First-principles data

compound, symmetry, theory, lattice parameter a [Å], lattice parameter c [Å], calculated density [g/cm^3], ⟨d_NN⟩ [Å], average bond length from Zr to its 5 closest atoms [Å], experiment
O3PbZr, "P4mm, no. 99", DFT (PBEsol), 4.118, 4.253, 7.977, 2.134, 2.063, O3PbZr (Pbam): density = 8.3 g/cm³